First-principles data

crystal, space group, system, theory, remark, result
PbNiK2N6O12, Fm-3, "Va_O[0] center, 44-atom cell", PBEsol+DMFT, -, largest lasting magnetic moment of any d shell in the paramagnetic regime 1.673 μB; max. d-shell μ_inst 1.792 μB
Ni5Si, Pmmn, "neutral B interstitial, 24-atom cell", PBEsol+DMFT, -, largest lasting magnetic moment of any d shell in the paramagnetic regime 0.141 μB; max. d-shell μ_inst 1.017 μB
ZrNbTe4 (zirconium niobium telluride), C2/m, -, PBEsol+DMFT, -, largest lasting magnetic moment of any d shell in the paramagnetic regime 0.257 μB; max. d-shell μ_inst 1.779 μB
gamma-Ti3O5, -, -, PBEsol+DMFT, -, largest lasting magnetic moment of any d shell in the paramagnetic regime 0.428 μB; max. d-shell μ_inst 1.338 μB
inverse Heusler Fe2CoSi, F-43m, "Ni substituting for Co, 1 in 8", PBEsol+DMFT, -, largest lasting magnetic moment of any d shell in the paramagnetic regime 2.417 μB; max. d-shell μ_inst 2.659 μB
Cr5S8 (chromium sulfide), C2/m, "Va_Cr[0] center (site 3 of 3), 26-atom cell", PBEsol+DMFT, not the ground state, largest lasting magnetic moment of any d shell in the paramagnetic regime 2.717 μB; max. d-shell μ_inst 3.051 μB
TiAgCuMgS4, I-4, -, PBEsol+DMFT, -, largest lasting magnetic moment of any d shell in the paramagnetic regime 0.000 μB; max. d-shell μ_inst 1.480 μB
Ba3MnN3 (barium manganese nitride), P63/m, -, PBEsol+DMFT, -, largest lasting magnetic moment of any d shell in the paramagnetic regime 1.351 μB; max. d-shell μ_inst 2.115 μB; quasiparticle mass enhancement 2.539
MnFe6Ga6 intermetallic, Immm, -, PBEsol+DMFT, -, largest lasting magnetic moment of any d shell in the paramagnetic regime 3.449 μB; max. d-shell μ_inst 3.606 μB
TiCrMnAl intermetallic, F-43m, -, PBEsol+DMFT, -, largest lasting magnetic moment of any d shell in the paramagnetic regime 2.318 μB; max. d-shell μ_inst 2.913 μB
TiO2-II, -, -, PBEsol+DMFT, -, largest lasting magnetic moment of any d shell in the paramagnetic regime 0.056 μB; max. d-shell μ_inst 1.155 μB
Sr2Ni3 intermetallic, Cmce, "(110) surface plane, 6.7 Å film", PBEsol+DMFT, -, largest lasting magnetic moment of any d shell in the paramagnetic regime 0.328 μB; max. d-shell μ_inst 0.979 μB; quasiparticle mass enhancement 1.879
Hf3CrAl2C2 (hafnium chromium aluminum carbide), P3m1, "N_i[0] center, 32-atom cell", PBEsol+DMFT, -, largest lasting magnetic moment of any d shell in the paramagnetic regime 0.954 μB; max. d-shell μ_inst 2.225 μB
MgFeAlO4 (magnesium iron aluminum oxide), Imma, "N_O center (next to 2 Al, 1 Fe and 1 Mg), 1 in 16", PBEsol+DMFT, -, largest lasting magnetic moment of any d shell in the paramagnetic regime 4.723 μB; max. d-shell μ_inst 4.748 μB
Mn3C2 (manganese carbide), R-3c, -, PBEsol+DMFT, -, largest lasting magnetic moment of any d shell in the paramagnetic regime 1.336 μB; max. d-shell μ_inst 2.317 μB; quasiparticle mass enhancement 2.863
Ti6N (titanium nitride), P-31m, -, PBEsol+DMFT, -, largest lasting magnetic moment of any d shell in the paramagnetic regime 0.150 μB; max. d-shell μ_inst 1.635 μB; quasiparticle mass enhancement 1.239